| Formula | Case | Functional | Remark | Result |
|---|---|---|---|---|
| HfS₂ in space group P-3m1 doped to 3.1×10²⁰ cm⁻³ with Cl on the S sublattice (1.04% of sites) | layered bulk, neutral dopants in a periodic supercell, undoped r2SCAN+rVV10 lattice parameters, without SOC | TASK on r2SCAN+rVV10 geometries | the same calculation in HSE06 missed its lab check | calculated bandgap shift of the undoped host with the same number of added electrons and a uniform compensating background 0.001 eV; electron optical effective mass (undoped host, same electron concentration, jellium background) 0.679 mₑ; unscreened ω_p of the jellium-compensated pristine host at equal electron concentration 0.794 eV |
| Zn₂SnO₄ (P₄₁₂₂) with 12.5% of the Zn sites occupied by Ce (3.1×10²¹ cm⁻³) | neutral dopant in a periodic supercell, site coordinated by 4 O, undoped r2SCAN lattice parameters, without SOC | r2SCAN | the same calculation in HSE06 missed its lab check | calculated bandgap shift of the undoped host with the same number of added electrons and a uniform compensating background -0.042 eV; optical gap widening in a charged cell of the undoped host with as many extra electrons and a uniform positive background 1.892 eV; electron optical effective mass (undoped host, same electron concentration, jellium background) 0.585 mₑ; unscreened ω_p of the jellium-compensated pristine host at equal electron concentration 2.70 eV |